DFT results

r2SCAN meta-GGA predicts that Li3Cd2AuO6 (No. 12) has a hole effective mass at 15° from the normal to the ab plane of 1.7 m₀, a valence-band hole effective mass at an angle of 15° to a of 2.2 m₀ and an effective hole mass parallel to b of 2.3 m₀.
r²SCAN+rVV10 predicts that C16H48Si8 (No. 2) has a hole effective mass at 18° from the normal to the ab plane of 6.1 m₀, a hole effective mass at 21° from the normal to the bc plane of 24 m₀ and a m_h* (15° from b) of 47 m₀.
r²SCAN+U+rVV10 gives CsTlCrCl6 (P312) an effective mass of holes in the a–b plane of 17 m₀ and a hole effective mass along the c axis of 50 m₀.
r2SCAN meta-GGA gives K2TiH2F8 (No. 14) a m*_h,a of 27 m₀.
r²SCAN+U predicts that CrTiTaO6 (No. 102) has an effective mass of holes in the a–b plane of 6.1 m₀ and a hole effective mass along the c axis of 8.5 m₀.
r2SCAN meta-GGA predicts that Na4Sc3AlS8 (No. 166) has an effective mass of holes in the a–b plane of 0.54 m₀ and a hole effective mass along the c axis of 7.0 m₀.
r²SCAN+rVV10 gives SrAgBiS3 (No. 11) an effective hole mass parallel to b of 0.50 m₀ and a valence-band hole effective mass at an angle of 2° to a of 8.1 m₀.
r2SCAN meta-GGA gives CsVP2S7 (No. 5) a hole effective mass at 26° from the normal to the bc plane of 6.2 m₀, an effective hole mass parallel to b of 7.9 m₀ and a m_h* (26° from c) of 10 m₀.
r²SCAN+rVV10 predicts that C24H22CuN4O8 (No. 2) has a valence-band hole effective mass at an angle of 2° to a of 29 m₀.
r2SCAN meta-GGA predicts that Cs4Cd2PbSn (No. 38) has an effective hole mass parallel to b of 0.80 m₀, a hole effective mass along the c axis of 2.0 m₀ and a m*_h,a of 2.5 m₀.
r2SCAN meta-GGA gives FrRb5Zn2O5 (Cm) a m*_h (∥ [101]) of 6.5 m₀ and an effective hole mass parallel to b of 18 m₀.
r2SCAN meta-GGA gives Ag7AlF12 (No. 2) a hole effective mass at 21° from [110] of 16 m₀, a hole effective mass at 12° from [1−1−1] of 19 m₀ and a hole effective mass at 8° from [1−11] of 30 m₀.
r²SCAN+rVV10 gives NbS2F2 (No. 2) a m_h* (3° from c) of 3.2 m₀, a hole effective mass at 8° from the normal to the ac plane of 12 m₀ and a valence-band hole effective mass at an angle of 21° to a of 33 m₀.
r2SCAN meta-GGA predicts that RaHf(PO4)2 (No. 12) has an effective hole mass parallel to b of 1.8 m₀, a hole effective mass at 12° from [10−1] of 3.1 m₀ and a hole effective mass at 8° from [101] of 24 m₀.
r2SCAN meta-GGA gives KHg(HF2)F4 (P-1) a m_h* (4° from c) of 2.0 m₀ and an effective hole mass parallel to b of 9.5 m₀.
r²SCAN+rVV10 predicts that UO2(OH)2 (No. 61) has a m*_h,a of 4.0 m₀, an effective hole mass parallel to b of 6.3 m₀ and a hole effective mass along the c axis of 10 m₀.
r2SCAN meta-GGA predicts that BaNb2O3(AsO4)2 (No. 166) has an effective mass of holes in the a–b plane of 4.9 m₀ and a hole effective mass along the c axis of 3.9 m₀.
r²SCAN+rVV10 predicts that TlNCl (No. 71) has a m*_h,a of 0.73 m₀ and an effective hole mass parallel to b of 0.81 m₀.
r2SCAN meta-GGA predicts that K2NdP5O15 (No. 9) has an effective hole mass parallel to b of 30 m₀ and a valence-band hole effective mass at an angle of 2° to a of 41 m₀.
r2SCAN meta-GGA gives Tl3CeF7 (No. 8) a m_h* (8° from c) of 1.7 m₀, an effective hole mass parallel to b of 5.1 m₀ and a hole effective mass at 8° from the normal to the bc plane of 14 m₀.
r²SCAN+U gives MnPd3O6 (No. 65) a m*_h,a of 1.6 m₀, a hole effective mass along the c axis of 1.8 m₀ and an effective hole mass parallel to b of 13 m₀.
r²SCAN+U gives KGeWO5 (C2/c) a hole effective mass at 17° from the normal to the bc plane of 4.4 m₀, a m_h* (17° from c) of 5.8 m₀ and an effective hole mass parallel to b of 12 m₀.
r2SCAN meta-GGA gives Ba2CuZnO4 (No. 123) an effective mass of holes in the a–b plane of 0.34 m₀.
r2SCAN meta-GGA predicts that Fr2KGdF6 (No. 2) has a hole effective mass at 13° from [11−1] of 19 m₀, a hole effective mass at 19° from [1−10] of 19 m₀ and a m_h* (16° from c) of 19 m₀.